Na4CuAgCl6 (Cmmm) by mTASK → electron effective mass m* 0.52 m_e